First-principles data

Within PBE0-D3(BJ)//ωB97X-D3(BJ), the product-complex minimum on the gas-phase potential energy surface for the protolysis InCl₃ + HBr → InBrCl₂ + HCl (singlet) (remark: not checked against measurements) is found to have a 298 K enthalpy referenced to the isolated reactants of -49.7 kJ/mol.
the reactant complex (RC) for Al(N(CH₃)₂)3 + O → Al(CH₃NCH₂)(N(CH₃)₂)2 + OH, a gas-phase abstraction (triplet) was studied in PBE0-D3(BJ)//ωB97X-D3(BJ) (remark: not checked against measurements), where its 298 K enthalpy referenced to the isolated reactants equals -233.2 kJ/mol.
an intermediate of the gas-phase ligand exchange Rh(acac)(cod) + SiCl4 → Rh(cod)Cl + SiCl3OC(CH3)(CHC(CH3)(O)) (singlet, with both the old and the new bonds; acac: acetylacetonate, cod: 1,5-cyclooctadiene) was studied in r2SCAN-D4//ωB97X-D3(BJ) (remark: not checked against measurements), where its 298 K enthalpy referenced to the isolated reactants equals 31.7 kJ/mol.
the reactant complex of the gas-phase abstraction Al(CH3CH(CH3)O)(CH3)2 + Cl → Al(CH3CH(CH2)O)(CH3)2 + HCl (doublet) was studied in ωB97M-V//ωB97X-D3(BJ) (remark: not checked against measurements), where its 298 K enthalpy referenced to the isolated reactants equals -188.3 kJ/mol.
the In(CH₃)Cl₂···In(CH₃)₂Cl product complex formed by gas-phase ligand exchange between InCl₃ and In(CH₃)₃ (singlet) was studied in r2SCAN-D4//ωB97X-D3(BJ) (remark: not checked against measurements), where its 298 K enthalpy referenced to the isolated reactants equals -203.1 kJ/mol.
Within PW6B95-D3(BJ)//ωB97X-D3(BJ), the product complex of the gas-phase abstraction Al(CH3)3 + O → Al(CH2)(CH3)2 + OH (triplet) (remark: not checked against measurements) is found to have a 298 K enthalpy referenced to the isolated reactants of -228.5 kJ/mol.
Within PBE0-D3(BJ)//ωB97X-D3(BJ), the product complex of the gas-phase protolysis MoHCp(CO)3 + HI → MoHI(CO)3 + CpH (singlet) (remark: not checked against measurements) is found to have a 298 K enthalpy referenced to the isolated reactants of 22.8 kJ/mol.
the reactant complex of the gas-phase ligand exchange InCl3 + SiH(CH3)3 → InHCl2 + SiCl(CH3)3 (singlet) was studied in PW6B95-D3(BJ)//ωB97X-D3(BJ) (remark: not checked against measurements), where its 298 K enthalpy referenced to the isolated reactants equals -51.4 kJ/mol.
Within ωB97M-V//ωB97X-D3(BJ), the Ta(CH₃O)₄Cl···Al(CH₃O)Cl₂ product complex formed by gas-phase ligand exchange between Ta(CH₃O)₅ and AlCl₃ (singlet) (remark: not checked against measurements) is found to have a 298 K enthalpy referenced to the isolated reactants of -254.5 kJ/mol.
Within r2SCAN-D4//ωB97X-D3(BJ), the reactant complex of the gas-phase abstraction Ru(cymene)(chd) + CH3 → Ru(cyclo[CH2CHCHCHCHCH])(cymene) + CH4 (doublet; chd: 1,3-cyclohexadiene, cymene: p-cymene) (remark: not checked against measurements) is found to have a 298 K enthalpy referenced to the isolated reactants of -4.0 kJ/mol.
the reactant complex of the gas-phase protolysis Ga(C2H5)2(OH) + H2O → Ga(C2H5)(OH)2 + C2H6 (singlet) was studied in ωB97M-V//ωB97X-D3(BJ) (remark: not checked against measurements), where its 298 K enthalpy referenced to the isolated reactants equals -53.0 kJ/mol.
the reactant complex of the gas-phase protolysis Al(CH3CH(CH3)O)(CH3O)(CH3) + CH3OH → Al(CH3CH(CH3)O)(CH3O)2 + CH4 (singlet) was studied in PW6B95-D3(BJ)//ωB97X-D3(BJ) (remark: not checked against measurements), where its 298 K enthalpy referenced to the isolated reactants equals -87.7 kJ/mol.
Within ωB97M-V//ωB97X-D3(BJ), the product complex of the gas-phase protolysis Rh(CH2CHCHCH2)Cp + HCl → Rh(CH2CHCHCH2)Cl + CpH (singlet) (remark: not checked against measurements) is found to have a 298 K enthalpy referenced to the isolated reactants of -3.4 kJ/mol.
the reactant complex of the gas-phase abstraction Ni(tmeda)Cl2 + NH2 → Ni(CH3N(CH2)CH2CH2N(CH3)CH3)Cl2 + NH3 (doublet; tmeda: tetramethylethylenediamine) was studied in r2SCAN-D4//ωB97X-D3(BJ) (remark: not checked against measurements; spin-contaminated), where its 298 K enthalpy referenced to the isolated reactants equals -108.6 kJ/mol.
Within PW6B95-D3(BJ)//ωB97X-D3(BJ), the reactant complex of the gas-phase abstraction Rh(EtCp)(cod) + CH3 → Rh(cyclo[CH2CH2CHCHCH2CHCHCH])(EtCp) + CH4 (doublet; cod: 1,5-cyclooctadiene) (remark: not checked against measurements) is found to have a 298 K enthalpy referenced to the isolated reactants of -2.2 kJ/mol.
Within PW6B95-D3(BJ)//ωB97X-D3(BJ), the reactant-side complex (gas-phase ligand exchange, TaH₂Cl₃ + BH₃ → TaH₃Cl₂ + BH₂Cl) (singlet) (remark: not checked against measurements) is found to have a 298 K enthalpy referenced to the isolated reactants of -185.6 kJ/mol.
the reactant complex of the gas-phase ligand exchange ScH2Cl + BH3 → ScH3 + BH2Cl (singlet) was studied in PW6B95-D3(BJ)//ωB97X-D3(BJ) (remark: not checked against measurements), where its 298 K enthalpy referenced to the isolated reactants equals -257.0 kJ/mol.
Within PBE0-D3(BJ)//ωB97X-D3(BJ), the reactant complex of the gas-phase protolysis YCl3 + H2O2 → Y(OOH)Cl2 + HCl (singlet) (remark: not checked against measurements) is found to have a 298 K enthalpy referenced to the isolated reactants of -105.9 kJ/mol.
Within r2SCAN-D4//ωB97X-D3(BJ), the reactant-side complex (gas-phase ligand exchange, TiH₂Cl₂ + BH₃ → TiH₃Cl + BH₂Cl) (singlet) (remark: not checked against measurements) is found to have a 298 K enthalpy referenced to the isolated reactants of -238.3 kJ/mol.
the Al(CH₃)₂I···SiH₂ClI product complex formed by gas-phase ligand exchange between Al(CH₃)₂Cl and SiH₂I₂ (singlet) was studied in r2SCAN-D4//ωB97X-D3(BJ) (remark: not checked against measurements), where its 298 K enthalpy referenced to the isolated reactants equals -28.8 kJ/mol.
the reactant complex of the gas-phase protolysis NbClF4 + HCl → NbCl2F3 + HF (singlet) was studied in PBE0-D3(BJ)//ωB97X-D3(BJ) (remark: not checked against measurements), where its 298 K enthalpy referenced to the isolated reactants equals -19.8 kJ/mol.
Within r2SCAN-D4//ωB97X-D3(BJ), an intermediate of the gas-phase ligand exchange MoOF4 + Al(N(CH3)2)3 → MoO(N(CH3)2)F3 + Al(N(CH3)2)2F (singlet, with both the old and the new bonds) (remark: not checked against measurements) is found to have a 298 K enthalpy referenced to the isolated reactants of -181.1 kJ/mol.
a gas-phase ligand-exchange intermediate (reactants RhF₆ + Zn(C₂H₅)₂, products Rh(C₂H₅)F₅ + Zn(C₂H₅)F) (quartet, whose only reacting bonds are the old Zn-C and the new Zn-F) was studied in PW6B95-D3(BJ)//ωB97X-D3(BJ) (remark: not checked against measurements), where its 298 K enthalpy referenced to the isolated reactants equals -383.4 kJ/mol.
the product complex of the gas-phase protolysis Ir(acac)(CO)2 + HBr → IrBr(CO)2 + Hacac (singlet; Hacac: acetylacetone (enol), acac: acetylacetonate) was studied in PW6B95-D3(BJ)//ωB97X-D3(BJ) (remark: not checked against measurements), where its 298 K enthalpy referenced to the isolated reactants equals -56.7 kJ/mol.
Within PBE0-D3(BJ)//ωB97X-D3(BJ), the reactant complex of the oxygen-transfer reaction IrCl₃ + N₂O → IrOCl₃ + N₂ in the gas phase (triplet) (remark: not checked against measurements; strong spin-orbit coupling is left out) is found to have a 298 K enthalpy referenced to the isolated reactants of -32.8 kJ/mol.
the Ta(NH₂)₃Br₂···NH₃ precursor complex on the gas-phase protolysis pathway to Ta(NH₂)₄Br + HBr (singlet) was studied in PW6B95-D3(BJ)//ωB97X-D3(BJ) (remark: not checked against measurements), where its 298 K enthalpy referenced to the isolated reactants equals -83.8 kJ/mol.
the reactant complex of the gas-phase protolysis MoO(OH)3Cl + H2O → MoO(OH)4 + HCl (singlet) was studied in r2SCAN-D4//ωB97X-D3(BJ) (remark: not checked against measurements), where its 298 K enthalpy referenced to the isolated reactants equals -48.8 kJ/mol.
Within PBE0-D3(BJ)//ωB97X-D3(BJ), a gas-phase ligand-exchange intermediate (reactants Al(C₂H₅)₂F + Zn(C₂H₅)₂, products Al(C₂H₅)₃ + Zn(C₂H₅)F) (singlet, with both the old and the new bonds, off the path) (remark: not checked against measurements) is found to have a 298 K enthalpy referenced to the isolated reactants of -66.3 kJ/mol.
Within PW6B95-D3(BJ)//ωB97X-D3(BJ), the MoO₂(C₂H₅)I···Al(C₂H₅)₂I product complex formed by gas-phase ligand exchange between MoO₂I₂ and Al(C₂H₅)₃ (singlet) (remark: not checked against measurements) is found to have a 298 K enthalpy referenced to the isolated reactants of -167.2 kJ/mol.
an intermediate of the gas-phase ligand exchange Sc(N(CH3)2)3 + BH3 → ScH(N(CH3)2)2 + BH2N(CH3)2 (singlet, with both the old and the new bonds) was studied in PBE0-D3(BJ)//ωB97X-D3(BJ) (remark: not checked against measurements), where its 298 K enthalpy referenced to the isolated reactants equals -252.4 kJ/mol.
Within r2SCAN-D4//ωB97X-D3(BJ), the reactant complex of the gas-phase reaction HfCp2Cl2 + Si(OSiH3)3 → HfCp2Cl + SiCl(OSiH3)3 (doublet; second reactant: a molecular model of an E′ centre, which is a threefold Si with an unpaired electron; surface modeled: silica) (remark: not checked against measurements; strong spin-orbit coupling is left out) is found to have a 298 K enthalpy referenced to the isolated reactants of -27.1 kJ/mol.
Within r2SCAN-D4//ωB97X-D3(BJ), the reactant-side complex (gas-phase ligand exchange, NbH₂Cl₃ + SiH₄ → NbH₃Cl₂ + SiH₃Cl) (singlet) (remark: not checked against measurements) is found to have a 298 K enthalpy referenced to the isolated reactants of -9.2 kJ/mol.